According to optB88-vdW, Mo$_2$Se$_3$Te (C2/m, No. 12) has a m$_e$* of 0.70 m0.
At the r2SCAN+rVV10 level, Ge2BiSbS2Te3 (Cm) (remark: doubtful) shows a m$_e$* of 0.26 m0.
According to HISS, an ultrathin sheet of LaH$_2$Cl (R$\bar{3}$m, No. 166) (2-layer) has a m$_e$* of 1.23 m0.
According to N12, La$_3$NOS$_2$ (C2/m, No. 12) has a m$_e$* of 1.24 m0.
At the r2SCAN-L level, RbCaH$_3$ (Pm$\bar{3}$m, No. 221) shows a m$_e$* of 0.53 m0.
At the rVV10 level, Hf3Zr2Se10 (C2/m) (remark: doubtful) shows a m$_e$* of 0.50 m0.
At the TM level, HfGeSi2O8 (Cmm2) shows a m$_e$* of 0.48 m0.
According to PBEsol, MgAl$_2$GeN$_4$ (I$\bar{4}$2m, No. 121) has a m$_e$* of 0.32 m0.